Simulation summary

VLiO₂ (Cm, monoclinic); DFT-HSE06; computed band gap 2.5 eV
PdRb₂Si₅S₁₂ (P4/n, tetragonal); DFT-HSE06; computed band gap 2.7 eV
ZnMg₂Te₃ (Pnnm, orthorhombic); DFT-HSE06; computed band gap 2.8 eV
AlCaSi₂ (P3̄m1, trigonal); r2SCANh; computed band gap 0.0 eV
SnIn₆CdP₈ (F4̄3m, cubic); DFT-HSE06; computed band gap 0.7 eV
SnMgCaS₄ (P2/m, monoclinic); DFT-HSE06; computed band gap 2.2 eV
Nd₁₆C₂O₂₃ (P1, triclinic); DFT-HSE06 (remark: 4f levels left out); computed band gap 4.4 eV
Mo₆SnMg₃O₁₆ (R3̄m, rhombohedral); DFT-HSE06; computed band gap 2.2 eV
Ta₅Sr₂O₉ (P4/mmm, tetragonal); DFT-r2SCAN; computed band gap 0.0 eV
Sn₁₁Ti₄TeO₃₂ (Fmmm, orthorhombic); DD-r2SCANH with spin-orbit coupling; computed band gap 2.8 eV
InCsTe₂ (C2/c, monoclinic); DFT-HSE06; computed band gap 2.3 eV [experiment: InCsTe2 (I4/mcm): band gap = 2.16 eV]
gallium arsenate (P2₁/c, monoclinic); G0W0 with spin-orbit coupling; computed band gap 3.8 eV
Cs2SiF6 (Fm-3m); DFT-HSE06; computed band gap 9.6 eV
W₇HfY₇SiO₃₂ (P1, triclinic); r2SCAN+U; computed band gap 1.8 eV
TiLi₅N₃ (Imm2, orthorhombic); r2SCANh; computed band gap 3.8 eV
Sb₄AsN₃₅ (P1, triclinic); r2SCAN+rVV10; computed band gap 1.9 eV